With a mean-field microkinetic model on r2SCAN+rVV10//rev-vdW-DF2 (worse than guessing on published processes), we obtain for thermal atomic layer deposition of NiAl from NiCl$_{2}$ followed by Al(CH$_{3}$)$_{3}$ on the mixed Al/Ni-terminated NiAl(110) surface (doses: 10 Pa for 2 s then 100 Pa for 10 s, with 5 s purges) (remark: this model missed its lab check; growth from the precursor alone may be false; saturation is unsure, as dense layers rebuild the surface; self-limited growth, off the film's composition, with solid C favoured) a net areal density of Al atoms added per cycle at 100 °C of 0.00 atoms/nm², a net areal density of Ni atoms added per cycle at 100 °C of 1.2 atoms/nm², a net areal density of Al atoms added per cycle at 200 °C of 0.00 atoms/nm², a net areal density of Ni atoms added per cycle at 200 °C of 0.41 atoms/nm², a net areal density of Al atoms added per cycle at 300 °C of 0.035 atoms/nm² and a net areal density of Ni atoms added per cycle at 300 °C of 7.5 atoms/nm².

With a mean-field microkinetic model on rev-vdW-DF2 (worse than guessing on published processes), we obtain for thermal ALD of Al3Ti on Al-terminated Al3Ti(110) from Ti(N(CH3)2)3Cp, then Al(CH3)3 (doses: 10 Pa for 2 s then 100 Pa for 10 s, with 5 s purges) (remark: this model missed its lab check; the model has no sink for the precursor's carbon, so any that stays limits growth; saturation is unsure, as dense layers rebuild the surface; no growth of Al3Ti, with solid TiC favoured; that may be false, as this functional puts deposition too far uphill) a net areal density of Al atoms added per cycle at 100 °C of 0.00 atoms/nm² and a net areal density of Ti atoms added per cycle at 100 °C of 0.00 atoms/nm².

Calculations on the thermal ALD cycle TaBr$_{5}$ → purge → Al(C$_{2}$H$_{5}$)$_{3}$ → purge for Al$_{3}$Ta on the Al-terminated (110) surface of Al$_{3}$Ta (doses: 10 Pa for 2 s then 100 Pa for 10 s, with 5 s purges) with a mean-field microkinetic model on rev-vdW-DF2 (worse than guessing on published processes) (remark: this model missed its lab check; saturation is unsure, as dense layers rebuild the surface; by-products leave only because the model's crowding weakens their binding; the cycles deposit an excess of the co-reactant's metal, off the film's composition; the amount may depend on the film's assumed reach; the co-reactant alone keeps depositing its own metal) yield a net areal density of Al atoms added per cycle at 300 °C of 3700 atoms/nm², a net areal density of Ta atoms added per cycle at 300 °C of 5.6 atoms/nm², a net areal density of Al atoms added per cycle at 400 °C of 59000 atoms/nm² and a net areal density of Ta atoms added per cycle at 400 °C of 13 atoms/nm².

Calculations on thermally activated (plasma-free) ALD of RuAl on RuAl(100) with Al termination, exposures in the order RuF₅, Al(CH₃)₃, H₂ (doses: 10 Pa for 2 s then 100 Pa for 10 s then 100 Pa for 10 s, with 5 s purges) with a mean-field microkinetic model on rev-vdW-DF2 (worse than guessing on published processes) (remark: this model missed its lab check; saturation is unsure, as dense layers rebuild the surface; no growth of RuAl, with solid C favoured; that may be false, as this functional puts deposition too far uphill) yield a net areal density of Al atoms added per cycle at 200 °C of 0.00 atoms/nm² and a net areal density of Ru atoms added per cycle at 200 °C of 0.00 atoms/nm².

With a mean-field microkinetic model on r2SCAN+rVV10//rev-vdW-DF2 (worse than guessing on published processes), we obtain for thermal ALD of CoAl on Al/Co-terminated CoAl(110) from CoCp2, then Al(CH3CH(CH2)CH3)3 (doses: 10 Pa for 2 s then 100 Pa for 10 s, with 5 s purges) (remark: this model missed its lab check; the model has no sink for the precursor's carbon, so any that stays limits growth; the slab's lower magnetic state isn't used; no growth of CoAl, with solid C favoured; that may be false, as this functional puts deposition too far uphill) a net areal density of Al atoms added per cycle at 400 °C of 0.00 atoms/nm² and a net areal density of Co atoms added per cycle at 400 °C of 0.00 atoms/nm².

Calculations on thermal ALD of Al3Sc on Al/Sc-terminated Al3Sc(111) from Sc(N(CH3)2)3, then AlH3(N(CH3)3) (doses: 10 Pa for 2 s then 100 Pa for 10 s, with 5 s purges) with a mean-field microkinetic model on optB88-vdW//rev-vdW-DF2 (worse than guessing on published processes) (remark: this model missed its lab check; growth from the precursor alone may be false; the model has no sink for the precursor's carbon, so any that stays limits growth; saturation is unsure, as dense layers rebuild the surface; no growth of Al3Sc, with solid AlN favoured; that may be false, as this functional puts deposition too far uphill; the co-reactant alone keeps depositing its own metal) yield a net areal density of Al atoms added per cycle at 200 °C of 0.00 atoms/nm² and a net areal density of Sc atoms added per cycle at 200 °C of 0.00 atoms/nm².

With a mean-field microkinetic model on optB88-vdW//rev-vdW-DF2 (worse than guessing on published processes), we obtain for thermal ALD of TiAl on Al-terminated γ-TiAl(110) from TiI4, then AlH3(N(CH3)3) (doses: 10 Pa for 2 s then 100 Pa for 10 s, with 5 s purges) (remark: this model missed its lab check; some by-products' volatility is assumed; no growth of TiAl, with solid TiH2 favoured; that may be false, as this functional puts deposition too far uphill) a net areal density of Al atoms added per cycle at 100 °C of 0.00 atoms/nm² and a net areal density of Ti atoms added per cycle at 100 °C of 0.00 atoms/nm².

Calculations on thermal ALD of CuAl2 on Al-terminated θ-CuAl2(001) from Cu(dmap)2, then Al(CH3)3 (doses: 10 Pa for 2 s then 100 Pa for 10 s, with 5 s purges, dmap: 1-dimethylamino-2-propoxide) with a mean-field microkinetic model on r2SCAN+rVV10//rev-vdW-DF2 (worse than guessing on published processes) (remark: this model missed its lab check; the precursor already loosens a ligand as it lands; the model has no sink for the precursor's carbon, so any that stays limits growth; saturation is unsure, as dense layers rebuild the surface; self-limited growth, off the film's composition, with solid C favoured; not yet steady) yield a net areal density of Al atoms added per cycle at 200 °C of 0.12 atoms/nm² and a net areal density of Cu atoms added per cycle at 200 °C of 0.92 atoms/nm².

Calculations on thermal ALD of RhAl on Al/Rh-terminated RhAl(110) from Rh(acac)(CO)2, then Al(CH3)2Cl, then H2 (doses: 10 Pa for 2 s then 100 Pa for 10 s then 100 Pa for 10 s, with 5 s purges, acac: acetylacetonate) with a mean-field microkinetic model on r2SCAN+rVV10//rev-vdW-DF2 (worse than guessing on published processes) (remark: this model missed its lab check; the model has no sink for the precursor's carbon, so any that stays limits growth; saturation is unsure, as dense layers rebuild the surface; self-limited growth, with solid Al2O3 favoured; the cycles swing, perhaps falsely, and their mean is taken) yield a net areal density of Al atoms added per cycle at 200 °C of 3.1 atoms/nm² and a net areal density of Rh atoms added per cycle at 200 °C of 3.1 atoms/nm².

With a mean-field microkinetic model on optB88-vdW//rev-vdW-DF2 (worse than guessing on published processes), we obtain for thermal ALD of IrAl on Al/Ir-terminated IrAl(110) from Ir(Me-amd)(CO)2, then AlI3, then H2 (doses: 10 Pa for 2 s then 100 Pa for 10 s then 100 Pa for 10 s, with 5 s purges, Me-amd: N,N'-dimethylacetamidinate) (remark: this model missed its lab check; growth from the precursor alone may be false; the precursor already loosens a ligand as it lands; the model has no sink for the precursor's carbon, so any that stays limits growth; no growth of IrAl, with solid Al2O3 favoured; that may be false, as this functional puts deposition too far uphill) a net areal density of Al atoms added per cycle at 100 °C of 0.12 atoms/nm² and a net areal density of Ir atoms added per cycle at 100 °C of 0.12 atoms/nm².